Benchmark for cubic PbZrO3

Density. Calculations give 8.06 g/cm³ with HSE06, 8.05 g/cm³ with r2SCANh, 8.101 g/cm³ with GGA-PBEsol, 8.06 g/cm³ with r2SCAN+rVV10, 7.84 g/cm³ with B3LYP, 8.06 g/cm³ with PBE0, 7.99 g/cm³ with r²SCAN and 7.84 g/cm³ with GGA-PBE. Experiment gives 7.9826 g/cm³ (cubic perovskite, 520 K, X-ray density from lattice constant).

Lattice constant a. Calculations give 4.141 Å with GGA-PBEsol, 4.161 Å with r²SCAN, 4.151 Å with HSE06 and 4.186 Å with GGA-PBE. In the lab it is 4.16 Å (cubic perovskite, paraelectric, 523 K), 4.161 Å (cubic perovskite, 520 K) and 4.15 Å (cubic, 573 K).

C11. Calculations give 291.9 GPa with PW91, 292.9 GPa with PET-OMat-S (machine-learned potential), 292.3 GPa with PBE+U, 296.3 GPa with MACE-MPA-0 (machine-learned potential), 326.6 GPa with GGA-PBEsol, 322 GPa with TPSS, 352.4 GPa with LDA, 275 GPa with vdW-DF, 300 GPa with rVV10, 324 GPa with r²SCAN, 327.1 GPa with revTPSS, 312.9 GPa with MACE-MPA-0+D3(BJ) (machine-learned potential), 267.6 GPa with CHGNet 0.3.0 (machine-learned potential) and 294.1 GPa with GGA-PBE. Measurements give 180 GPa (cubic perovskite, single crystal, paraelectric phase, just above Tc, slightly clamped, Brillouin light scattering), 212 GPa (cubic perovskite, single crystal, paraelectric phase, 151 K above Tc, slightly clamped, Brillouin light scattering), 212.3 GPa (cubic perovskite, single crystal, paraelectric phase, about 151 K above the antiferroelectric transition, Brillouin light scattering) and 180.3 GPa (cubic perovskite, single crystal, paraelectric phase, softened close to the antiferroelectric transition temperature, Brillouin light scattering).

C44. Calculations give 69.59 GPa with r²SCAN, 65.46 GPa with PW91, 64.56 GPa with LDA, 67.77 GPa with SCAN, 28.46 GPa with CHGNet 0.3.0 (machine-learned potential), 64.41 GPa with rVV10, 70.96 GPa with LAK, 64.72 GPa with GGA-PBEsol, 57.27 GPa with PET-OMAD-S (machine-learned potential), 64.39 GPa with TPSS, 65.41 GPa with GGA-PBE, 64.87 GPa with vdW-DF, 64.33 GPa with PBE+U and 65.56 GPa with optB88-vdW. Experiment gives 62.6 GPa (cubic perovskite, single crystal, paraelectric phase, close to the antiferroelectric transition temperature, Brillouin light scattering) and 71.3 GPa (cubic perovskite, single crystal, paraelectric phase, about 151 K above the antiferroelectric transition, Brillouin light scattering).